hybrid DFT (HSE06) run on CaBe2N2 [I4/mcm] finished: calculated minimum direct band gap = 3.79 eV
hybrid DFT (HSE06) run on Ba2Ta2O7 [Cmcm] finished: atomic volume = 14.8 A^3/atom
vdW-DF3-opt2 run on monoclinic tantalum ditelluride [C2/m] finished: ΔHf = -0.35 eV atom⁻¹
r2SCAN+rVV10 run on ordered MgTe0.5Se0.5 [R3m] finished: minimum principal piezoelectric strain coefficient for a field along the polar axis = -2.3 pC/N, maximum thickness-shear mode (TSM) coupling k² = 2.5 %, maximum e31,f = 0.20 C m⁻², highest thin-film figure of merit for energy harvesting (e31,f²/ε) = 0.6 GPa
HSE06+D3 run on ZnAlSbTe [Pmn2_1] finished: magnetic moment per atom = 0.00 μ_B/atom
the study of a defect (r2SCAN+rVV10, against HSE06's band edges) run on GeSe2 [Fdd2], Sb on Ge's site finished: formation energy of the defect with the Fermi level at mid-gap, under growth conditions that favour it = 0.75 eV, defect formation energy E_f (most stable site, EF at mid-gap, growth conditions favoring the defect) = 0.75 eV
DFT (r2SCAN) run on TiGeO3 [R-3] finished: energy of the next band above the CBM at the same k-point, relative to the CBM = 0.44 eV, smallest separation ΔE_min to the next band for near-edge hole states = 2.01 eV, smallest principal effective mass of holes = 0.53 mₑ, hole effective mass in the heaviest direction = 0.91 mₑ, absolute VBM offset between spin channels = 0.00 eV, energy separation to the next band at the valence band maximum = 2.28 eV
G₀W₀@r2SCAN (with r2SCAN's spin-orbit coupling added) run on Ba3SiS5 [Pnma] finished: calculated Eg^dir (G0W0+SOC) = 4.45 eV, calculated Eg,dir − Eg (G0W0+SOC) = 0.00 eV
the study of adsorption in the RPA (on RPBE's orbitals and structures) run on DyNiAl2(130) slab [Cmcm] finished: energy of on-top CO relative to the most favourable alternative site in the random-phase approximation = 0.02 eV
r2SCAN+U, scaled to measurement run on CsCuMgS2 [Cmme] finished: Eem(Mn²⁺) from r²SCAN+U = 2.12 eV
r2SCAN+D4 run on hafnium oxysulfide [P2_13] finished: atomic volume = 15.2 A^3/atom
DFT (r2SCAN) run on Er2CuSb4 [P-4m2] finished: bulk modulus = 74 GPa
the study of adsorption in HSE06 (starting from r2SCAN's structures) run on Sc2CoSi2(20-1) slab [C2/m] finished: H adsorption energy (HSE06) = -0.353 eV, CO adsorption energy (HSE06) = -1.71 eV, HSE06 adsorption energy of H relative to that of CO = 1.35 eV
DFT (r2SCAN) run on KScO2 [R-3m], neutral O vacancy, O-rich finished: energy of formation = 7.20 eV
DFT (r2SCAN) run on TbZrO3Cl [C2/m] finished: atomic volume = 16.6 A^3/atom
DFT (r2SCAN) run on Mg2Zn5 [P6/mmm], no spin finished: ΔHf = -0.04 eV atom⁻¹
r2SCAN+rVV10 run on K2ZnCl2F2 [I4/mmm] finished: atomic volume = 19.1 A^3/atom
RPBE run on L21 Ni2TaGa(110) slab (remark: on (110), with the saddle 0.26 eV below the gas) finished: DFT-RPBE NH3 dissociation barrier starting from the gas-phase molecule = 0.00 eV
DFT (r2SCAN) run on Ti10Ga3Sb3 [Fmm2] finished: magnetic moment per atom = 0.00 μ_B/atom
r2SCANh run on Cu2GeTeS2 [Imm2] finished: calculated band-gap energy = 0.94 eV
RPBE run on LiCu2Si [Fm-3m], compare: mixture finished: RPBE band gap = 0.00 eV
DFT (r2SCAN) run on AgCd2AlTe4(110) slab [I-42m] finished: surface formation energy = 0.30 J m-2
r2SCANh run on Ga8TaNb7O32 [Cm] finished: calculated fundamental gap including spin–orbit effects = 4.97 eV, ρ = 5.33 g/cm^3, signed distance to the hull of all other phases (positive above) = 2 meV atom⁻¹
r2SCAN+rVV10 run on GaSiSb [P-3m1] finished: G = 41 GPa, Young's modulus of elasticity = 102 GPa